Simulation summary

Ba4SSe3 in P4/mmm by WC → calculated minimum direct band gap 1.889 eV
Sn<sub>3</sub>SiO<sub>8</sub> in R-3 by PBEsol → static relative permittivity 27.9
Be<sub>2</sub>Pb<sub>2</sub>BiSb<sub>3</sub> in C2 by PBEsol → average volume per atom 29.3 Å³/atom
VSSe in P3m1, lattice parameters set to HfSSe values by LDA → D(E) averaged from about 0.4 eV below to about 0.4 eV above E<sub>F</sub> 0.757 states/eV per atom, spin polarization around the Fermi energy -8.81 %, largest local magnetic moment (spin contribution) 1.071 Bohr magnetons